Computed values

According to r2SCAN, Ca1 Ge1 Sr1 (space group Pnma) has an energy offset between the first and second valence bands of 0.00 eV.

At the r2SCAN+U level, Ba3 Fe2 O8 Y1 (space group P3̄m1) shows a number of electrons in occupied 2p states per O atom of 5.2 and an EF-referenced center of mass of the occupied O 2p partial DOS of -2.22 eV.

At the r2SCAN level, Zr4Zn3 (space group I4/mmm) shows an average Bader charge of Zr of 0.56 e and an average Bader charge of Zn of -0.75 e.

At the r2SCAN+U level, In1 O8 V3 (space group P1) shows an electron effective mass me* at 4° from the (001) normal of 2.7 mₑ, an electron effective mass at 8° from the b axis of 8.2 mₑ and a mn* at 7° to the bc-plane normal of 12 mₑ.

At the r2SCAN+rVV10 level, B4 Cs2 Ge1 S9 (space group C2) shows an energy offset between the first and second valence bands of 0.34 eV.

According to r2SCAN, B4 Cr1 Fe2 Mg1 (space group Pmmm) has a 44 component of the elastic stiffness tensor in Voigt notation of 129 GPa, a 55 component of the elastic stiffness tensor in Voigt notation of 119 GPa and a 66 component of the elastic stiffness tensor in Voigt notation of 170 GPa.

According to r2SCAN+rVV10 shifted to the HSE06 gap, B2 Ca1 H13 N3 (space group P2₁/c) has a long-wavelength refractive index of 1.61, a high-frequency dielectric constant ε∞ of 2.60, an index of refraction at 589 nm of 1.63, a long-wavelength birefringence of 0.019, a Δn at 589 nm of 0.021 and a νd of 49.

According to HSE06, γ-indium(II) selenide has a calculated smallest direct band-gap energy Eg,dir of 1.15 eV and a calculated fundamental gap including spin–orbit effects of 1.12 eV. Experiment gives it a smallest direct gap of 1.35 eV (rhombohedral) and a band gap of 1.32 eV (rhombohedral, indirect).